Formula; Space group; System; Theory; Remark; ¹¹⁵In hyperfine A-tensor eigenvalue with the smallest absolute value [MHz]; ¹¹⁵In A-tensor principal component (middle in magnitude) [MHz]; Principal ¹¹⁵In hyperfine coupling constant of largest magnitude [MHz]
bixbyite indium(III) oxide; Ia-3; C_O, charge +3, spin 1/2, about C1 symmetry, nucleus: In with 6 O at 2.13 to 2.20 Å, 6.4 Å from the atom with the most spin; HSE06; "this charge is never the stable one; the isotropic part lacks core polarization"; 64.5; 64.6; 70.6